Calculated properties

monoclinic HfO2(-111) hydroxylated to 2.3 bridged and 2.3 terminal OH groups/nm², C atom (in C4H12N2Sb; bonded to 3 H and N; 1.1 Å above the adsorbate-free surface's top heavy atom; one of 3 alike) of the adsorbed product of the step O-H* + Sb(NMe2)3 → O-Sb(NMe2)2* + HNMe2, adsorption density 0.76 nm⁻²; r²SCAN+rVV10 (remark: the product may have lower forms); shortest bond length C-H: 1.09 Å; longest bond length C-H: 1.10 Å; bond length C-N: 1.49 Å
amorphous indium gallium oxide with an atomic In:Ga ratio of 3:1, O atom (bonded to 2 In and 1 Ga at 1.90 to 2.10 Å), quenched sample no. 6, free of defects; HSE06 on r²SCAN geometries (remark: such values missed their lab check; a learned potential made the glass); quadrupole coupling C_Q of ¹⁷O: 5.50 MHz
gaseous SiMe2(SMe), name: (methanethiolato)dimethylsilicon; binary-encounter-Bethe (BEB) theory on G0W0 levels//ωB97X-D3(BJ) (remark: not checked against measurements); total electron-impact ionization cross section at 50 eV: 17.3 Å²; total electron-impact ionization cross section at 70 eV: 17.6 Å²; total electron-impact ionization cross section at 100 eV: 16.6 Å²; total electron-impact ionization cross section at 200 eV: 12.6 Å²; total electron-impact ionization cross section at 500 eV: 7.10 Å²; total electron-impact ionization cross section at 1000 eV: 4.23 Å²
water-induced Ge–Ge bond scission in the Ge(GeH3)(OH)2-GeH3 cluster model of germanium in aqueous solution, extra explicit H2O: 4, medium: pure water, mechanism: associative; ωB97M-V/C-PCM//B3LYP-D4 (remark: this method missed its lab check; the change with temperature is unreliable; ωB97M-V's barriers for Ge and SiGe are far above those from measured etch rates); log10 of the Eyring rate per bond in s⁻¹ (80 °C, in pure water): -10.2; log10 of the Eyring rate per bond in s⁻¹ (160 °C, in pure water): -7.9
α-quartz silicon dioxide (space group P3221), defect pair of interstitial F and an Al substitutional on Si, μ_tot(q = -1) = 1 μB, μ_tot(q = -2) = 0 μB; r2SCAN meta-GGA (remark: it has rearranged away from the named sites; the pair isn't bound at some charges; this method missed its lab check); transition level above valence band (-1/-2): 2.75 eV; transition level below conduction band (-1/-2): 3.85 eV
gas-phase reaction Rh(acac)(cod) + CH3CH2I → Rh(C2H5)(acac)(cod)I, acac: acetylacetonate, cod: 1,5-cyclooctadiene; transition-state theory with Eckart tunneling on ωB97M-V//ωB97X-D3(BJ) (remark: this method missed its lab check on rates; may be far slower at low pressure; backside and radical paths weren't searched); log10 of the reaction probability per collision (100 °C, high-pressure limit): -25.6; log10 of the reaction probability per collision (200 °C, high-pressure limit): -21.5; log10 of the reaction probability per collision (300 °C, high-pressure limit): -18.8; log10 of the reaction probability per collision (400 °C, high-pressure limit): -16.9
ZnO (zinc(II) oxide), Te substitutional on O, charge +1, spin 1/2, about C1 symmetry, nucleus: O with 4 Zn at 1.95 to 1.99 Å, 3.42 Å from the atom with the most spin; PBEsol on HSE06 geometries; isotropic ¹⁷O hyperfine coupling a: -8.69 MHz; axial ¹⁷O hyperfine coupling b (A∥ = a + 2b): -6.05 MHz; quadrupole coupling eQVzz/h of ¹⁷O: -1.06 MHz; net spin on the atom (in its Voronoi cell): 0.039 electrons
amorphous In-Ga oxide (In:Ga = 1:5), O atom (bonded to 3 Ga at 1.84 to 1.95 Å), defect-free, quenched sample 8; HSE06 on r²SCAN geometries (remark: such values missed their lab check; a learned potential made the glass); quadrupole coupling C_Q of ¹⁷O: 5.89 MHz
hexagonal lanthana, N substitutional on O, charge -1, at a 4-fold site of O, C3v symmetry, atom: the defect's N, with 4 La as neighbours; r2SCAN meta-GGA; single-atom (Einstein) wavenumber (stiffest axis, with all other atoms held): 489 cm-1; single-atom (Einstein) wavenumber (middle axis, with all other atoms held): 489 cm-1; single-atom (Einstein) wavenumber (softest axis, with all other atoms held): 430 cm-1
interstitial hydrogen in amorphous indium hafnium oxide (In:Hf = 5:1); HSE06 hybrid DFT (remark: a learned potential made the glass; not checked against measurements; the RPA puts such levels lower in energy; some of its traps are shallow in r2SCAN, and may ionise in a larger cell); standard deviation over sites of the transition level (+1/-1): 0.25 eV; standard deviation over sites of the transition level (+1/-1, after any downhill hop at each charge): 0.23 eV
amorphous multicomponent oxide with In, Ga and Zn cations in a mole ratio of 1:3:2, O atom (bonded to 1 In and 2 Ga; 2.79 Å from the defect) at an O vacancy holding one H (charge -1; as H on metal; the missing O was bonded to 2 Ga and 2 Zn; nearest metals Ga at 1.8 Å, Zn at 2.2 Å, Ga at 2.4 Å, Zn at 3.3 Å and Ga at 3.6 Å); r2SCAN meta-GGA (remark: such values missed their lab check; a learned potential made the glass; metals trap two of the electrons, and in HSE06 such forms are almost never as stable as charge +1); quadrupole coupling C_Q of ¹⁷O: 4.85 MHz; field-gradient asymmetry η: 0.66
amorphous In-Ga-Zn oxide (In:Ga:Zn = 2:1:3), O atom (neighbours Zn at 1.85 Å (which has 4 O), Zn at 1.94 Å (5 O), In at 2.16 Å (4 O); 3.3 Å from the defect) at an O vacancy holding one H (charge -1; as H on metal; the missing O was bonded to 3 In; nearest metals In at 2.1 Å, In at 2.6 Å, In at 2.6 Å, Ga at 2.6 Å and Ga at 3.1 Å); LAK on r²SCAN geometries (remark: such values missed their lab check; a learned potential made the glass; the structure isn't a minimum in HSE06; it may ionize in a larger cell; metals trap two of the electrons, and in HSE06 such forms are almost never as stable as charge +1); quadrupole coupling C_Q of ¹⁷O: 3.79 MHz; field-gradient asymmetry η: 0.78
zincblende zinc sulphide (space group F-43m), interstitial La, in the energetically most favorable arrangement on its migration route; HSE06 hybrid DFT (remark: not checked against measurements); lowest principal value of the elastic dipole (positive if it expands the crystal) (charge +3, Fermi level at the valence band top): 13.7 eV; middle principal value of the elastic dipole (positive if it expands the crystal) (charge +3, Fermi level at the valence band top): 25.8 eV; highest principal value of the elastic dipole (positive if it expands the crystal) (charge +3, Fermi level at the valence band top): 25.9 eV
hydrogen diffusion along the coincidence-site-lattice interface between iridium (111) and nitrogen-terminated TiN(111), 16:13 coincidence cell, rotation angle 13.9°, TiN strained by 0.8% and 0.8%; RPBE (remark: the same calculation in r2SCAN missed its lab check; an idealized interface); segregation energy from its most stable site in bulk Ir (negative if bound): -1.01 eV
baddeleyite (zirconium dioxide), Gd substitutional on Zr; DD-RSH-CAM (remark: this method missed its lab check; 4f levels left out); transition level above valence band (+1/-1): 1.58 eV; transition level below conduction band (+1/-1): 4.75 eV
nitrogen on the oxygen site near the Al2SiO5/GaN(0001) interface, 0.8 Å into amorphous Al2SiO5 from interface 1, Ga face (0001) of GaN against Al2SiO5, site bonded to 2 Al + 1 Ga; HISS (remark: one site in one model; not converged with the cell's size; the same calculation in HSE06 missed its lab check); effective correlation energy U (charge +2): 2.15 eV; effective correlation energy U (charge +1): -1.31 eV; effective correlation energy U (charge 0): 1.73 eV
ZrSi2 (zirconium disilicide) (space group Cmcm), O_i migration; PBEsol on rescaled r²SCAN geometries (remark: not checked against measurements; an unconverged hop may be higher); migration barrier for diffusion within the (010) plane (without zero-point energy): 0.64 eV; migration barrier for diffusion within the (010) plane (with zero-point energy from r2SCAN): 0.61 eV
tetragonal SrTiO3 (space group I4/mcm), Zn on Ti's site, charge -1, spin 1/2, about C1 symmetry, nucleus: O with 1 Ti at 1.96 Å, 1 Zn at 2.15 Å and 3 Sr at 2.51 to 3.01 Å, with the most spin; DD-PBE0 on HSE06 geometries (remark: this charge is never the stable one; some of the distortion may be the host's own); isotropic ¹⁷O hyperfine coupling a: -31.4 MHz; axial ¹⁷O hyperfine coupling b (A∥ = a + 2b): -77.8 MHz; quadrupole coupling eQVzz/h of ¹⁷O: -9.46 MHz; net spin on the atom (in its Voronoi cell): 0.496 electrons
an intermediate of the gas-phase ligand exchange VOCl3 + Al(C2H5)3 → VO(C2H5)Cl2 + Al(C2H5)2Cl, singlet, whose only reacting bonds are the old V-Cl and the new V-C; r²SCAN-D4//ωB97X-D3(BJ) (remark: not checked against measurements); enthalpy at 298 K relative to the separated reactants: -49.3 kJ/mol
Co (cobalt) (space group Fm-3m), free-standing [110] nanowire (d = 1.27 nm), 30 atoms/cell; r²SCAN on rescaled PBEsol geometries (remark: not checked against measurements); excess energy over the bulk crystal (0 K): 0.556 eV/atom; excess energy per nominal surface area (0 K): 2.65 J/m²
GaN (space group P63mc), cleavage through a sheet of Al on Ga sites in the (10-10) plane, wurtzite structure, 1.51 Al per nm² or 1 per 4 primitive cells of the plane, neutral cell, cut between atomic planes 1.84 Å apart, with Ga and N outermost on both sides; r2SCAN meta-GGA; rigid separation energy (rigidly separated, far apart): 4.891 J/m²
O_i in a-In-Ga-Zn-O (In:Ga:Zn = 4:1:1), at a site where it rests at charge 0 as a peroxide ion, with O bonded to Zn at 2.08 Å, In at 2.16 Å, and O bonded to In at 2.18 Å, In at 2.31 Å, Zn at 2.36 Å; HSE06 (relaxed in HSE06) (remark: a learned potential made the glass; not checked against measurements, and a related check on crystals missed; one site in one model); transition level below conduction band (-1/-2): 1.10 eV; transition level above valence band (-1/-2): 1.17 eV
diamond cubic Si (space group Fd-3m), Te on Si's site next to interstitial Cl, in its lowest form at each charge; HSE06 hybrid DFT; relaxation volume (charge +1, Fermi level at the valence band top): 31.1 Å³; relaxation volume (charge +1, Fermi level at the conduction band bottom): 28.2 Å³; slope of the formation energy with tensile biaxial strain in the (001) plane (charge +1, Fermi level at the valence band top, minimum over orientations): -266 meV/%; slope of the formation energy with tensile biaxial strain in the (001) plane (charge +1, Fermi level at the valence band top, maximum over orientations): -219 meV/%; slope of the formation energy with tensile strain under uniaxial stress along [110] (charge +1, Fermi level at the valence band top, minimum over orientations): -223 meV/%; slope of the formation energy with tensile strain under uniaxial stress along [110] (charge +1, Fermi level at the valence band top, maximum over orientations): -25 meV/%
amorphous In-Ga oxide (In:Ga = 2:1), In atom (neighbours O at 2.08, 2.09, 2.14 and 2.19 Å; H at 1.83 Å; nearest metal In at 3.29 Å; 1.83 Å from the defect) at two interstitial H from a split H2 (charge 0; as one H on metal and a hydroxyl; the metals nearest to either H are In at 1.8 Å, Ga at 2.6 Å, In at 2.7 Å, In at 2.7 Å and In at 2.8 Å); LAK on r²SCAN geometries (remark: such values missed their lab check, which had only other elements; a learned potential made the glass); quadrupole coupling C_Q of ¹¹⁵In: 242 MHz; field-gradient asymmetry η: 0.44
polar Pca2₁ ZrO2 with cation-site fractions of 6.25% Ge and 6.25% Ti, fully relaxed, one Zr28Ge2Ti2O64 special quasirandom structure (SQS), single-domain, x_1 along the long axis and x_3 along P, with P referenced to fluorite; DFT (PBEsol) (remark: not checked against measurements); elastic constant C44: 71 GPa; elastic constant C55: 45 GPa; elastic constant C66: 93 GPa
interstitial hydrogen in amorphous gallium tin oxide (Ga:Sn = 1:1), site-averaged; r2SCAN meta-GGA (remark: a learned potential made the glass; not checked against measurements; leaves out levels buried in the valence band, so may be too shallow; some of its traps are shallow in r2SCAN, and may ionise in a larger cell); filled Kohn-Sham defect level relative to the conduction band minimum (charge -1, as a hydroxyl beside two trapped electrons): -0.33 eV
3C-silicon carbide (space group F-43m), Mg substitutional on C, defect charge +1, 1 unpaired spin, Mg shifted off its lattice site, akin to an interstitial-vacancy complex; r2SCAN meta-GGA (remark: rough, as its electronic state depends on the k-points); distance from Mg to C (the 2 nearest C among the neighbors of Mg and of its starting site): 2.13 Å; stretching force constant between Mg and C (the 2 nearest C among the neighbors of Mg and of its starting site): 5.1 eV/Å²; distance from Mg to C (the 3rd nearest C among the neighbors of Mg and of its starting site): 2.15 Å; stretching force constant between Mg and C (the 3rd nearest C among the neighbors of Mg and of its starting site): 4.3 eV/Å²; distance from Mg to Si (the 2 nearest Si among the neighbors of Mg and of its starting site): 2.28 Å; stretching force constant between Mg and Si (the 2 nearest Si among the neighbors of Mg and of its starting site): 11.3 eV/Å²
amorphous-phase Si2N2O, reaction Si-N + CH3OH → Si-OCH3 + H-N of one molecule with one Si-N bond, for one 1.72 Å bond between the attacked Si (bound to 1 O, 3 N) and the leaving N (bound to 3 Si, at 87° and 122° to the bond), selected for a low-energy transition state; PBE0-D3(BJ) on r²SCAN+rVV10 geometries (remark: a learned potential made the glass); calculated gap of the cell at Γ (before the molecule comes): 4.96 eV; calculated gap of the cell at Γ (with the molecule beside it, before it reacts): 5.04 eV
gas-phase abstraction MoH2(EtCp)2 + H → MoH2(cyclo[C(CHCH3)CHCHCHCH])(EtCp) + H2; transition-state theory with Eckart tunneling on PBE0-D3(BJ)//ωB97X-D3(BJ) (remark: not checked against measurements); log10 of the rate constant in cm³ molecule⁻¹ s⁻¹ (100 °C, high-pressure limit): -12.6; log10 of the rate constant in cm³ molecule⁻¹ s⁻¹ (200 °C, high-pressure limit): -12.2; log10 of the rate constant in cm³ molecule⁻¹ s⁻¹ (300 °C, high-pressure limit): -12.0; log10 of the rate constant in cm³ molecule⁻¹ s⁻¹ (400 °C, high-pressure limit): -11.7
the reaction Al(C2H5)2I* → Al(C2H5)I* + C2H5* on Al/Cu-terminated θ-CuAl2(101); optB88-vdW//rev-vdW-DF2 (remark: this method puts whole depositions too far uphill; a bond is so stretched that an adsorbate may be little more than its pieces); reaction energy (each species adsorbed separately): 0.11 eV
cobalt segregated at the Rh(111)∥TiN(001) coincidence interface, Γ = 1/1.00 atoms/nm², 16:11 interface supercell, twisted by 4.3°, TiN lattice strained 2.4% and -0.8%; RPBE (remark: the same calculation in r2SCAN missed its lab check; an idealized interface, with no sites tried inside the TiN); Rice-Wang change in the work of separation per solute atom (negative if embrittling) (solute on the Rh fracture surface): -0.05 eV
bare (110)-oriented surface of rutile-structured TiO2, surface O atom (bonded to H and 2 Ti; level with the adsorbate-free surface's top heavy atom) beside the adsorbed product of the step MeOH → OMe* + H* (MeOH dissociates at a bond to H), adsorption density 0.87 nm⁻²; r²SCAN on r²SCAN+rVV10 geometries (remark: the product may have lower forms); Bader charge of O (ground state): -1.26 e; Bader charge of O (with the core hole, counting its charge): -0.79 e